{"formula": "hydroxylated monoclinic HfO2(-111), with 2.3 terminal OH and 2.3 bridging OH per nm²", "case": "N atom (in C4H13N2OSn; bonded to 2 C and Sn) of the adsorbed product of the step O-Sn(NMe2)3* + H2O → O-Sn(NMe2)2(OH)* + HNMe2 (earlier: Sn(NMe2)4 binds at O-H and loses NMe2 as HNMe2), coverage 0.76 per nm²", "xc": "PBEsol ΔSCF on r2SCAN+rVV10 geometries", "remark": "not checked against measurements; the product may have lower forms", "core-level N 1s binding-energy shift (relative to N bonded to 2 C and Sn in gaseous Sn(NMe2)4) [eV]": -0.16}
{"formula": "AlN(0001), with three F for every four top Al atoms", "case": "N atom (bonded to 2 C and Hf; one of 2 alike) of intact adsorbed Hf(NMe2)4, coverage 1.00 per nm²", "xc": "HSE06 ΔSCF on r2SCAN+rVV10 geometries", "remark": "not checked against measurements; the slab has an unscreened polarization field; partly dissociated, with a bond stretched by over 18%; a bond of the surface opens", "core-level N 1s binding-energy shift (relative to N bonded to 2 C and Hf in gaseous Hf(NMe2)4) [eV]": 0.51}